Calculated properties

When N diffusion along the Σ7 (321)[-111] symmetric tilt grain boundary in fcc Ir is calculated with GGA-PBEsol (remark: the same calculation in r2SCAN missed its lab check), the E_segr vs the solute in its ground-state site in bulk Ir (<0 = bound) is -1.26 eV.